Crystal; Symmetry; Functional; Result
Ca₇Sr₂; P-62m, hexagonal; DFT-r2SCAN; "mean Bader charge (Sr) 0.42 e; mean Bader charge (Ca) -0.12 e"
RhNi; C2, monoclinic; DFT-r2SCAN; "mean Bader charge (Ni) 0.17 e; mean Bader charge (Rh) -0.17 e"
Sc₄Y₁₅La; P4/mmm, tetragonal; DFT-r2SCAN; "mean Bader charge (La) -0.15 e; mean Bader charge (Y) 0.21 e; mean Bader charge (Sc) -0.62 e"
VSc₂MgO₆; P1, triclinic; r2SCAN+U; "mean Bader charge (Mg) 1.76 e; mean Bader charge (Sc) 2.10 e; mean Bader charge (V) 2.21 e; mean Bader charge (O) -1.36 e"
RuFeMn₂; F-43m, cubic; DFT-r2SCAN; "mean Bader charge (Mn) 0.44 e; mean Bader charge (Fe) 0.19 e; mean Bader charge (Ru) -1.07 e"
SnGa₃Cu₄Sr₂; P-4m2, tetragonal; DFT-r2SCAN; "mean Bader charge (Sr) 1.38 e; mean Bader charge (Cu) -0.47 e; mean Bader charge (Ga) -0.22 e; mean Bader charge (Sn) -0.20 e"
CaPd3Si2; C2/m; DFT-r2SCAN; "mean Bader charge (Ca) 1.42 e; mean Bader charge (Pd) -0.70 e; mean Bader charge (Si) 0.34 e"
AgLa₆Si₂; Immm, orthorhombic; DFT-r2SCAN; "mean Bader charge (La) 0.85 e; mean Bader charge (Ag) -1.79 e; mean Bader charge (Si) -1.65 e"